Simulation summary

| Crystal | Symmetry | System | Theory | Local magnetic moment on Mo in the most stable configuration [μ_B] | Relaxation volume in the lowest-energy state [Å^3] | Shortest Mo–B interatomic distance in the most stable configuration [Å] |
|---|---|---|---|---|---|---|
| TaB2 | P6/mmm | Mo_i diffusion | r2SCAN meta-GGA | 0 | 27.9 | 2.01 |